O1 S2 W1 (Cmme) was studied in PBEsol, where its ω_max(Γ) of the simulation cell equals 862.2 1/cm. Hf10ZrTiSn4Ge2 (Imm2) was studied in SevenNet-0 (machine-learned potential), where its ω_max(Γ) of the simulation cell equals 246.0 1/cm and its mixing energy relative to Hf5ZrSn2Ge and Hf5TiSn2Ge in the Amm2 structure equals 4.607 meV/atom. Within EAM (force field), Ag7 Al6 Au1 (Amm2) is found to have an ω_max(Γ) of the simulation cell of 238.0 1/cm. Within PET-MAD-S 1.6 (machine-learned potential), Ag8 Au2 Bi1 Sb3 Sn2 (Fmm2) is found to have an ω_max(Γ) of the simulation cell of 127.9 1/cm and a mixing energy relative to Ag4AuSnSb2 and Ag4AuSnBi2 in the P-4m2 structure of 1.762 meV/atom. Within PBEsol, Ag1 Bi1 Hg3 O6 (R-3c) is found to have an ω_max(Γ) of the simulation cell of 595.1 1/cm. Cu4 Lu2 O4 S3 Sc2 Se1 (I4mm) was studied in SevenNet-0 (machine-learned potential), where its ω_max(Γ) of the simulation cell equals 588.5 1/cm. Bi1 Li6 Sb1 (C2/m) was studied in SevenNet-l3i5 (machine-learned potential), where its ω_max(Γ) of the simulation cell equals 400.6 1/cm and its mixing energy relative to Li3Bi and Li3Sb in the P63/mmc structure equals 0.637 meV/atom. Zr4Ti4CuAg3 (I4mm) was studied in PET-OMat-S (machine-learned potential), where its ω_max(Γ) of the simulation cell equals 263.9 1/cm and its mixing energy relative to ZrTiAg and ZrTiCu in the P4/nmm structure equals 8.070 meV/atom. K2SiF2Br2Cl2 (Fmmm) was studied in PBEsol, where its ω_max(Γ) of the simulation cell equals 845.3 1/cm. Within r2SCAN, Bi4 U1 Y3 (Pm-3m) (remark: doubtful) is found to have an ω_max(Γ) of the simulation cell of 136.4 1/cm. HfTiW2O8 (Cm) was studied in PET-OMAD-S+D3(BJ) (machine-learned potential), where its ω_max(Γ) of the simulation cell equals 868.8 1/cm and its mixing energy relative to HfWO4 and TiWO4 in the C2/m structure equals 8.658 meV/atom. Within PET-MAD-S 1.6 (machine-learned potential), BaSr7Pb2Te10 (Amm2) is found to have an ω_max(Γ) of the simulation cell of 142.1 1/cm and a mixing energy relative to Sr4PbTe5 and Ba4PbTe5 in the I4/mmm structure of 6.037 meV/atom. Br4 Cl2 Cs2 La1 Na1 (I4/mmm) was studied in PBEsol+D3(BJ), where its ω_max(Γ) of the simulation cell equals 287.9 1/cm. Within PET-OMAD-S (machine-learned potential), ordered Zn0.25Cd0.25Hg0.5Te (Cm) is found to have an ω_max(Γ) of the simulation cell of 176.2 1/cm and a mixing energy relative to CdHgTe2 and ZnHgTe2 in the P3m1 structure of -0.966 meV/atom. Within PET-OMat-S (machine-learned potential), ordered Cd3SnS2Te1.5Se0.5 (Fmm2) is found to have an ω_max(Γ) of the simulation cell of 197.6 1/cm. Within r2SCAN, O9 Sc2 Y4 (P2_1/c) is found to have an ω_max(Γ) of the simulation cell of 764.8 1/cm. Ba3SrO8 (Immm) was studied in SevenNet-l3i5+D3(BJ) (machine-learned potential), where its ω_max(Γ) of the simulation cell equals 856.5 1/cm. Within PET-OMat-S (machine-learned potential), ordered Ba1.5Sr0.5Si3 (Amm2) is found to have an ω_max(Γ) of the simulation cell of 418.3 1/cm. Within SevenNet-0 (machine-learned potential), Co3 Pt1 Sn2 U4 (Amm2) is found to have an ω_max(Γ) of the simulation cell of 169.7 1/cm. Co2 Nb2 Ti1 W1 (I4mm) was studied in SevenNet-0 (machine-learned potential), where its ω_max(Γ) of the simulation cell equals 197.4 1/cm. Ag1 Au1 Cs10 O4 Te2 (I4/mmm) was studied in SevenNet-l3i5+D3(BJ) (machine-learned potential), where its ω_max(Γ) of the simulation cell equals 554.6 1/cm and its mixing energy relative to Cs5AgO2Te and Cs5AuO2Te in the P4/mmm structure equals 0.434 meV/atom. Within PET-OMat-S (machine-learned potential), Al2 La1 Si1 Sn1 (Cmcm) is found to have an ω_max(Γ) of the simulation cell of 336.7 1/cm. As6 Cu6 Hf1 Zr2 (P-31m) was studied in PET-OMAD-S (machine-learned potential), where its ω_max(Γ) of the simulation cell equals 262.2 1/cm and its mixing energy relative to Cu2HfAs2 and Cu2ZrAs2 in the P-3m1 structure equals 0.122 meV/atom. Within SevenNet-0 (machine-learned potential), Ba3 Fe1 O9 Ru1 Zn1 (P3m1) (remark: not the ground state) is found to have an ω_max(Γ) of the simulation cell of 621.6 1/cm and a mixing energy relative to Ba3Ru2ZnO9 and Ba3Fe2ZnO9 in the P-3m1 structure of -45.02 meV/atom. K5Li3O4 (P-43m) was studied in PBEsol, where its ω_max(Γ) of the simulation cell equals 394.2 1/cm. ordered Ba0.5Sr0.5ZrO3 (Imm2) was studied in MACE-MPA-0 (machine-learned potential), where its ω_max(Γ) of the simulation cell equals 740.9 1/cm and its mixing energy relative to SrZrO3 and BaZrO3 in the Imma structure equals 9.136 meV/atom. rock-salt tin selenide was studied in LDA, where its ω_max(Γ) of the simulation cell equals 98.81 1/cm. Within r2SCAN, Be1 Hg3 S2 Te2 (Cmm2) is found to have an ω_max(Γ) of the simulation cell of 545.8 1/cm. Mg5RhIn2 (Amm2) was studied in SevenNet-0 (machine-learned potential), where its ω_max(Γ) of the simulation cell equals 259.0 1/cm and its mixing energy relative to Rh3In and Mg3In in the P63/mmc structure equals -80.37 meV/atom. Ca4 Fe1 O8 Pt1 (Cmmm) was studied in CHGNet 0.3.0 (machine-learned potential), where its ω_max(Γ) of the simulation cell equals 659.7 1/cm. Within PET-OMAD-S (machine-learned potential), ordered Sr2Au3Al0.5Ga0.5 (Fmm2) is found to have an ω_max(Γ) of the simulation cell of 302.4 1/cm. Within MACE-MPA-0 (machine-learned potential), Ba1 O6 Sr1 Ta1 Y1 (I-4) is found to have an ω_max(Γ) of the simulation cell of 764.1 1/cm.